Computed values

compound, case, method, remark, result
bilayer of GaSe-type GaInS2 (S-Ga-In-S from the bottom) on ZrS2 in AbC BaaB stacking, "stacking order: bottom → top, anions: uppercase, in-plane lattices: strained to match", LDA, not checked against measurements, energy relative to AbC AccA stacking 18.29 meV per unit cell; interlayer separation measured between the facing planes of atoms 2.945 Å; potential step ΔV (upper minus lower vacuum) -444.6 mV; rigid-layer shear mode frequency 13.6 cm^-1; ω_LBM (rigid layers) 32.8 cm^-1
"Ge(110), with one H on each top Ge atom", "etch step (*Ge)(*GeH)GeCl2 → the surface without it + GeCl2(g) (GeCl2 leaving; once the site has reacted with 1 HCl), 1.36 nm² cell", transition-state theory on HSE06-D3(BJ)//r2SCAN+rVV10, r2SCAN+rVV10 missed its lab check on barriers, base-10 logarithm of the rate constant k (s⁻¹) for crossing the activation barrier at 25 °C -6.2; base-10 logarithm of the rate constant k (s⁻¹) for crossing the activation barrier at 250 °C 2.6; base-10 logarithm of the rate constant k (s⁻¹) for crossing the activation barrier at 600 °C 7.2